Task: estimate the r2SCAN on HSE06 geometries result for hafnium-site ruthenium in monoclinic HfO2 (charge -1, spin 1/2, about C1 symmetry, nucleus: O with 3 Hf at 2.08 to 2.13 Å, 2.66 Å from the atom with the most spin) (remark: in a test radical the isotropic part was over 25% off the all-electron value).
Answer: isotropic ¹⁷O hyperfine coupling a -28.7 MHz and axial ¹⁷O hyperfine coupling b (A∥ = a + 2b) -7.57 MHz

Task: estimate the r2SCAN on HSE06 geometries result for silicon-site copper in α-quartz SiO2 (space group P3221, No. 154) (charge 0, spin 3/2, about C2 symmetry, nucleus: O with 2 Si at 1.61 Å, 4.25 Å from the atom with the most spin, mean of 2 alike) (remark: in a test radical the isotropic part was over 25% off the all-electron value).
Answer: isotropic ¹⁷O hyperfine coupling a -3.47 MHz and axial ¹⁷O hyperfine coupling b (A∥ = a + 2b) -1.15 MHz

Q: What does DD-PBE0 on HSE06 geometries give for Mg on Al's site next to interstitial H in α-Al2O3 (space group R-3c) (charge +1, spin 1/2, about C1 symmetry, nucleus: O with 3 Al at 1.88 to 1.99 Å, with the most spin) (remark: this charge is never the stable one)?
A: The isotropic ¹⁷O hyperfine coupling a is -60.0 MHz, the axial ¹⁷O hyperfine coupling b (A∥ = a + 2b) is -128 MHz, the quadrupole coupling eQVzz/h of ¹⁷O is -13.5 MHz and the net spin on the atom (in its Voronoi cell) is 0.826 electrons.